First-principles data

We ran r²SCAN on YSc$_6$Zr (P$\bar{6}$m2, no. 187) and found that its spectral reflectance R(λ) at 450 nm is 59 %, its spectral reflectance R(λ) at 550 nm is 55 %, its spectral reflectance R(λ) at 633 nm is 56 % and its spectral reflectance R(λ) at 650 nm is 55 %.